Simulation summary

CrTi (P6₃/mmc, hexagonal); r2SCAN meta-GGA; L* value 80; a* value -2; yellowness (b*) 2; C* (CIELAB color) 3